Simulation summary

The reaction Hf(NEtMe)4 → C12H31HfN4* + H* (by C-H scission; Hf(NEtMe)4 = tetrakis(ethylmethylamido)hafnium) at a full inhibitor layer of butanal (bound by butanal → C4H7O* + ½ H2; 3.8 per nm²) on Ru (0001), bare (surface cell area 1.57 nm²) was studied in r2SCAN+rVV10 (remark: an unconfirmed saddle; the inhibitors move aside, over an unknown barrier), where its Bader charge of the reacting Ru atom at the transition state equals 0.12 e, its Bader charge of the reacting C atom at the transition state equals -0.19 e and its Bader charge of the reacting H atom at the transition state equals -0.02 e.